Q: What does a learned potential, on a structure that the potential relaxed and DFT didn't give for Zn2Sc3B4 in P-3m1?
A: The volume after relaxation with a machine-learning interatomic potential instead of DFT is 12.87 A^3/atom, the MLIP formation energy (MLIP-relaxed structure, no DFT relaxation) is -0.604 eV atom⁻¹ and the machine-learned force field energy above the hull of competing phases (MLFF-optimised geometry, not optimised by DFT) is 104 meV atom⁻¹.

Task: estimate the a learned potential, on a structure that the potential relaxed and DFT didn't result for MgIr2Ga2Sn in P63/mmc.
Answer: volume after relaxation with a machine-learning interatomic potential instead of DFT 16.26 A^3/atom, MLIP formation energy (MLIP-relaxed structure, no DFT relaxation) -0.348 eV atom⁻¹ and machine-learned force field energy above the hull of competing phases (MLFF-optimised geometry, not optimised by DFT) 136 meV atom⁻¹

Q: What does a learned potential, on a structure that the potential relaxed and DFT didn't give for Ga3O4 in Fd-3m?
A: The volume after relaxation with a machine-learning interatomic potential instead of DFT is 10.76 A^3/atom, the MLIP formation energy (MLIP-relaxed structure, no DFT relaxation) is -1.920 eV atom⁻¹ and the machine-learned force field energy above the hull of competing phases (MLFF-optimised geometry, not optimised by DFT) is 250 meV atom⁻¹.

Task: estimate the a learned potential, on a structure that the potential relaxed and DFT didn't result for NaSi2 in P4132.
Answer: volume after relaxation with a machine-learning interatomic potential instead of DFT 21.11 A^3/atom, MLIP formation energy (MLIP-relaxed structure, no DFT relaxation) 0.167 eV atom⁻¹ and machine-learned force field energy above the hull of competing phases (MLFF-optimised geometry, not optimised by DFT) 179 meV atom⁻¹

Q: What does a learned potential, on a structure that the potential relaxed and DFT didn't give for ZnSc3C2 in P63/mmc?
A: The volume after relaxation with a machine-learning interatomic potential instead of DFT is 16.10 A^3/atom, the MLIP formation energy (MLIP-relaxed structure, no DFT relaxation) is -0.462 eV atom⁻¹ and the machine-learned force field energy above the hull of competing phases (MLFF-optimised geometry, not optimised by DFT) is 121 meV atom⁻¹.

Task: estimate the a learned potential, on a structure that the potential relaxed and DFT didn't result for ordered Hf3Te1.5S0.5 in P4mm.
Answer: volume after relaxation with a machine-learning interatomic potential instead of DFT 22.81 A^3/atom, MLIP formation energy (MLIP-relaxed structure, no DFT relaxation) -0.863 eV atom⁻¹ and machine-learned force field energy above the hull of competing phases (MLFF-optimised geometry, not optimised by DFT) 50 meV atom⁻¹

Task: estimate the a learned potential, on a structure that the potential relaxed and DFT didn't result for Co2NiGaSn2 in Cmmm.
Answer: volume after relaxation with a machine-learning interatomic potential instead of DFT 15.97 A^3/atom, MLIP formation energy (MLIP-relaxed structure, no DFT relaxation) -0.207 eV atom⁻¹ and machine-learned force field energy above the hull of competing phases (MLFF-optimised geometry, not optimised by DFT) 59 meV atom⁻¹

Q: What does a learned potential, on a structure that the potential relaxed and DFT didn't give for TcReTl2S4 in P1?
A: The volume after relaxation with a machine-learning interatomic potential instead of DFT is 22.80 A^3/atom, the MLIP formation energy (MLIP-relaxed structure, no DFT relaxation) is -0.516 eV atom⁻¹ and the machine-learned force field energy above the hull of competing phases (MLFF-optimised geometry, not optimised by DFT) is 14 meV atom⁻¹.

Q: What does a learned potential, on a structure that the potential relaxed and DFT didn't give for CaB5C in P4mm?
A: The volume after relaxation with a machine-learning interatomic potential instead of DFT is 9.44 A^3/atom, the MLIP formation energy (MLIP-relaxed structure, no DFT relaxation) is -0.228 eV atom⁻¹ and the machine-learned force field energy above the hull of competing phases (MLFF-optimised geometry, not optimised by DFT) is 172 meV atom⁻¹.

Q: What does a learned potential, on a structure that the potential relaxed and DFT didn't give for Re2B in I4/mcm?
A: The volume after relaxation with a machine-learning interatomic potential instead of DFT is 11.46 A^3/atom, the MLIP formation energy (MLIP-relaxed structure, no DFT relaxation) is -0.150 eV atom⁻¹ and the machine-learned force field energy above the hull of competing phases (MLFF-optimised geometry, not optimised by DFT) is 80 meV atom⁻¹.

Q: What does a learned potential, on a structure that the potential relaxed and DFT didn't give for ordered Hf0.5Ti0.5Re in Fm-3m?
A: The volume after relaxation with a machine-learning interatomic potential instead of DFT is 16.16 A^3/atom, the MLIP formation energy (MLIP-relaxed structure, no DFT relaxation) is -0.293 eV atom⁻¹ and the machine-learned force field energy above the hull of competing phases (MLFF-optimised geometry, not optimised by DFT) is 134 meV atom⁻¹.

Q: What does a learned potential, on a structure that the potential relaxed and DFT didn't give for BiLa9P6S2 in R-3?
A: The volume after relaxation with a machine-learning interatomic potential instead of DFT is 27.51 A^3/atom, the MLIP formation energy (MLIP-relaxed structure, no DFT relaxation) is -1.863 eV atom⁻¹ and the machine-learned force field energy above the hull of competing phases (MLFF-optimised geometry, not optimised by DFT) is 29 meV atom⁻¹.

Task: estimate the a learned potential, on a structure that the potential relaxed and DFT didn't result for Re5Si3 in I4/mcm.
Answer: volume after relaxation with a machine-learning interatomic potential instead of DFT 13.50 A^3/atom, MLIP formation energy (MLIP-relaxed structure, no DFT relaxation) -0.058 eV atom⁻¹ and machine-learned force field energy above the hull of competing phases (MLFF-optimised geometry, not optimised by DFT) 191 meV atom⁻¹
When Re5Si3 (I4/mcm) is measured, the formation enthalpy is -157.3 kJ/mol (tetragonal, 298 K, uncertainty 62.8 kJ/mol).

Task: estimate the a learned potential, on a structure that the potential relaxed and DFT didn't result for Hf2ReB2 in P4/mbm.
Answer: volume after relaxation with a machine-learning interatomic potential instead of DFT 12.96 A^3/atom, MLIP formation energy (MLIP-relaxed structure, no DFT relaxation) -0.800 eV atom⁻¹ and machine-learned force field energy above the hull of competing phases (MLFF-optimised geometry, not optimised by DFT) -20 meV atom⁻¹

Task: estimate the a learned potential, on a structure that the potential relaxed and DFT didn't result for Sn17Ge2 in P1.
Answer: volume after relaxation with a machine-learning interatomic potential instead of DFT 32.25 A^3/atom, MLIP formation energy (MLIP-relaxed structure, no DFT relaxation) 0.133 eV atom⁻¹ and machine-learned force field energy above the hull of competing phases (MLFF-optimised geometry, not optimised by DFT) 133 meV atom⁻¹

Task: estimate the a learned potential, on a structure that the potential relaxed and DFT didn't result for Cu3Ta in Pmmn.
Answer: volume after relaxation with a machine-learning interatomic potential instead of DFT 13.10 A^3/atom, MLIP formation energy (MLIP-relaxed structure, no DFT relaxation) 0.143 eV atom⁻¹ and machine-learned force field energy above the hull of competing phases (MLFF-optimised geometry, not optimised by DFT) 143 meV atom⁻¹

Task: estimate the a learned potential, on a structure that the potential relaxed and DFT didn't result for TmSnO in R-3m.
Answer: volume after relaxation with a machine-learning interatomic potential instead of DFT 19.52 A^3/atom, MLIP formation energy (MLIP-relaxed structure, no DFT relaxation) -2.240 eV atom⁻¹ and machine-learned force field energy above the hull of competing phases (MLFF-optimised geometry, not optimised by DFT) 167 meV atom⁻¹

Q: What does a learned potential, on a structure that the potential relaxed and DFT didn't give for Y2C13F in P3m1?
A: The volume after relaxation with a machine-learning interatomic potential instead of DFT is 10.32 A^3/atom, the MLIP formation energy (MLIP-relaxed structure, no DFT relaxation) is -0.348 eV atom⁻¹ and the machine-learned force field energy above the hull of competing phases (MLFF-optimised geometry, not optimised by DFT) is 155 meV atom⁻¹.

Q: What does a learned potential, on a structure that the potential relaxed and DFT didn't give for MoCa3N3 in P63/m?
A: The volume after relaxation with a machine-learning interatomic potential instead of DFT is 17.36 A^3/atom, the MLIP formation energy (MLIP-relaxed structure, no DFT relaxation) is -0.827 eV atom⁻¹ and the machine-learned force field energy above the hull of competing phases (MLFF-optimised geometry, not optimised by DFT) is 75 meV atom⁻¹.

Task: estimate the a learned potential, on a structure that the potential relaxed and DFT didn't result for WNb2AlO8 in Pc.
Answer: volume after relaxation with a machine-learning interatomic potential instead of DFT 10.73 A^3/atom, MLIP formation energy (MLIP-relaxed structure, no DFT relaxation) -2.713 eV atom⁻¹ and machine-learned force field energy above the hull of competing phases (MLFF-optimised geometry, not optimised by DFT) 72 meV atom⁻¹

Task: estimate the a learned potential, on a structure that the potential relaxed and DFT didn't result for Zn10Ba4SiP12 in I-43m.
Answer: volume after relaxation with a machine-learning interatomic potential instead of DFT 19.96 A^3/atom, MLIP formation energy (MLIP-relaxed structure, no DFT relaxation) -0.580 eV atom⁻¹ and machine-learned force field energy above the hull of competing phases (MLFF-optimised geometry, not optimised by DFT) 120 meV atom⁻¹

Q: What does a learned potential, on a structure that the potential relaxed and DFT didn't give for Ca2Sc4SiSe5 in P-3m1?
A: The volume after relaxation with a machine-learning interatomic potential instead of DFT is 21.78 A^3/atom, the MLIP formation energy (MLIP-relaxed structure, no DFT relaxation) is -1.772 eV atom⁻¹ and the machine-learned force field energy above the hull of competing phases (MLFF-optimised geometry, not optimised by DFT) is 63 meV atom⁻¹.

Q: What does a learned potential, on a structure that the potential relaxed and DFT didn't give for NiMg4Ge in Cmce?
A: The volume after relaxation with a machine-learning interatomic potential instead of DFT is 18.81 A^3/atom, the MLIP formation energy (MLIP-relaxed structure, no DFT relaxation) is -0.193 eV atom⁻¹ and the machine-learned force field energy above the hull of competing phases (MLFF-optimised geometry, not optimised by DFT) is 48 meV atom⁻¹.

Q: What does a learned potential, on a structure that the potential relaxed and DFT didn't give for TaHfRb2ON3 in Pbca?
A: The volume after relaxation with a machine-learning interatomic potential instead of DFT is 19.54 A^3/atom, the MLIP formation energy (MLIP-relaxed structure, no DFT relaxation) is -1.458 eV atom⁻¹ and the machine-learned force field energy above the hull of competing phases (MLFF-optimised geometry, not optimised by DFT) is 64 meV atom⁻¹.